Computed values

HSE06 gives HfTiN$_{2}$O in I4mm, no. 107 (under biaxial strain of -1.6% in the (110) plane) a theoretical smallest direct gap of 2.318 eV.